nickel monosilicide (space group Pnma), interstitial H (Hᵢ) diffusion by RPBE on rescaled r²SCAN geometries (remark: not checked against measurements) → migration energy for three-dimensional diffusion excluding zero-point energy 0.41 eV, E_m for 3D diffusion (incl. r2SCAN ZPE) 0.40 eV
reactant complex of the gas-phase oxidative addition Ir(acac)(CO) + SiH2Cl2 → Ir(SiH2Cl)(acac)Cl(CO), singlet; acac: acetylacetonate by ωB97X-D3(BJ) → entropy difference ΔS vs. free reactants (298 K, 1 bar) -172.3 J/(mol K), r(O–Si) for the extra bond linking the two reactants 2.40 Å, MBO of the extra O–Si bond between the two reactants 0.15, q_Hirshfeld (first reactant fragment) -0.10 e
a fault with a vector of about [0.6 -0.7 0.5], which began as the Ir-rich antiphase boundary on (2 1 0) with displacement vector 1/2[1 -1 1] in CsCl-type IrAl by LAK + Landauer transport (remark: the same calculation in r2SCAN missed its lab check on pure metals' clean boundaries; it slid to another displacement vector as it relaxed) → RA product 7.65 fΩ m², R̄ 68.4 %, Landauer conductance divided by cross-sectional area 0.08942 ×10¹⁵ S/m²
hexagonal lanthana, C replacing La (CLa), most stable geometry for each charge state by HSE (remark: the same atoms are lower as another defect; the supercell may bias an open shell's anisotropy; not checked against measurements) → lowest diagonal component of the elastic dipole tensor in its principal axes, for charge state -3 and a Fermi level at the valence band edge (positive if it swells the crystal) 14.7 eV, middle eigenvalue of the elastic dipole tensor, charge state -3, E_F at the valence band maximum (positive for lattice expansion) 19.2 eV, largest elastic dipole eigenvalue at charge -3, Fermi energy at the valence-band maximum (positive if the lattice expands) 23.7 eV
gaseous LaCl3 by PBE0-D3(BJ) → dipole moment 1.69 D, E_HOMO -8.90 eV, calculated ΔE_HOMO-LUMO 6.33 eV, zero-point vibrational energy 6.7 kJ mol⁻¹, entropy at 298 K and standard pressure 358 J/(mol K), harmonic wavenumber of the strongest infrared band 326 1/cm
bixbyite indium(III) oxide (space group Ia3̄), F replacing O (FO), [defect] = 1×10²⁰ cm⁻³, q = +1, ignoring scattering from mobile carriers by r²SCAN + T-matrix and Boltzmann transport (remark: this method missed its lab check on dopants that give free carriers; the defect's scattering is probably a little low; the change in the bonds probably reaches beyond the atoms calculated) → lattice thermal conductivity at 300 K with a boundary scattering length of 20 nm 3.71 W/(m K), lattice thermal conductivity at 300 K with a boundary scattering length of 100 nm 6.23 W/(m K), lattice thermal conductivity at 300 K with a boundary scattering length of 1000 nm 10.5 W/(m K)
cation-deficient wurtzite GaN with 2.08% of cation sites vacant to compensate Ge on 6.25% of cation sites, zero stress, single Ga₄₄Ge₃N₄₈ SQS, homogeneous polarization switching via the nonpolar h-BN-like phase by DFT-LDA (remark: not checked against measurements) → ferroelectric switching barrier 446.0 meV per formula unit, energy of the polarization-reversed state with respect to the starting state, for a fixed dopant arrangement -0.1 meV per formula unit, spontaneous polarization P_s (half the switched charge along c) 137.1 μC/cm2
Hf₂Si₂O₅N₂ glass, reaction Si-N + NH3 → Si-NH2 + H-N of one molecule with one Si-N bond, at one 1.78 Å bond picked for a low transition state and for a low product, with the attacked Si bonded to 3 O and 1 N, and the leaving N to 3 Si at angles of 116° and 120° to the bond by r²SCAN+rVV10 (remark: not checked against measurements; a learned potential made the glass; the search is unsure in glasses with a metal) → ΔE(free molecule + empty glass → pre-reaction complex) -0.17 eV
cubic Sc2O3 (space group Ia-3), F on O's site by HSE (remark: a charge may not be stable; this method missed its lab check on levels) → PL band width W(300 K) for hole capture by the 0 state 0.69 eV
Si dangling bond with one Ge, one O and one Si neighbour near the interface of HfO₂/SiO₂ on (001)-oriented Si₀.₇₅Ge₀.₂₅ strained to Si, 0.6 Å into the Si0.75Ge0.25 from interface 1, the upper (001) face of Si0.75Ge0.25 against SiO2, total charge 0, reaction: Si• + H2 → Si-H + H by HISS (remark: one path at one site in one model; the released atom ends up bonded, not free; the same calculation in HSE06 missed its lab check) → forward energy barrier 1.03 eV, reverse energy barrier 1.02 eV, ΔE = E_final − E_initial 0.01 eV
SiCl₃N(CH₃)₂ adspecies on the Si termination of Mo₅Si₃(110) by detailed balance with unit sticking on rev-vdW-DF2 (remark: this method missed its lab check on binding energies) → log10(k_des/s⁻¹) at 200 °C 11.9, log10(k_des/s⁻¹) at 300 °C 12.8, log10(k_des/s⁻¹) at 400 °C 13.4
bare Mo(110), N atom (in C6H18N3Ti; bonded to 2 C and Ti, and to Mo of the surface; one of 2 alike) of the adsorbed product of the step Ti(NMe2)4 → Ti(NMe2)3* + NMe2*, coverage 0.89 per nm² by RPBE ΔSCF on r²SCAN+rVV10 geometries (remark: its lab check passed, but had no case like this; the product may have lower forms) → N 1s BE (vs. E_F, one-point calibration to experiment) 398.56 eV